DFT results

| compound | symmetry | system | functional | remark | result |
|---|---|---|---|---|---|
| a-InGaZnO4 (low density, 4.75 g/cc) | - | O atom (of a hydroxyl; neighbours In at 2.24 Å (which has 6 O), In at 2.25 Å (6 O), In at 2.25 Å (5 O); H at 0.977 Å; 0.98 Å from the defect) at interstitial H (charge +1; as a hydroxyl; nearest metals In at 2.8 Å, In at 2.8 Å, Ga at 2.8 Å, In at 2.9 Å and Ga at 2.9 Å) | LAK ΔSCF on r2SCAN geometries | a learned potential made the glass; without the cell's charged background, about 0.2 eV higher per unit of positive charge | O 1s chemical shift in binding energy, referenced to the average of all O sites in the defect-free film 1.89 eV |
| amorphous In-Ga-Zn-O (In:Ga:Zn = 2:2:1) | - | O atom (of a hydroxyl; neighbours In at 2.14 Å (which has 6 O), In at 2.15 Å (5 O); H at 0.963 Å; 0.96 Å from the defect) at interstitial H (charge -1; as a hydroxyl; nearest metals In at 2.6 Å, In at 2.6 Å, In at 2.8 Å, Zn at 3.1 Å and In at 3.2 Å) | LAK ΔSCF on r2SCAN geometries | a learned potential made the glass; metals trap two of the electrons, and in HSE06 such forms are almost never as stable as charge +1; includes a lasting rearrangement of the glass; without the cell's charged background, about 0.2 eV higher per unit of positive charge | O 1s chemical shift in binding energy, referenced to the average of all O sites in the defect-free film 0.86 eV |
| α-quartz silicon(IV) oxide | #154 | vacancy-Ge pair (V_{O}–Ge_{Si}), charge 0, atom: O with 1 Si at 1.61 Å and 1 Ge at 1.78 Å, 1.8 Å from the defect | HSE06 ΔSCF on r2SCAN geometries | such values missed their lab check | O 1s core-level shift (CLS) referenced to the ideal bulk crystal -0.80 eV |
| pristine (0001) facet of α-phase Al2O3 | - | O atom (in C3H9OSi; bonded to C and Si, and to Al of the surface) of reacted SiMe3(OMe) (split into C3H9OSi (on Al and O) and CH3 (on Al)), areal coverage of 0.73 per square nanometer | r2SCAN ΔSCF on r2SCAN+rVV10 geometries | not checked against measurements; other products may be lower | core-level O 1s binding-energy shift (relative to O bonded to C and Si in gaseous SiMe3(OMe)) 1.03 eV; initial-state part of the O 1s shift (relative to O bonded to C and Si in gaseous SiMe3(OMe)) 2.07 eV; final-state (screening) part of the O 1s shift (relative to O bonded to C and Si in gaseous SiMe3(OMe)) -1.04 eV |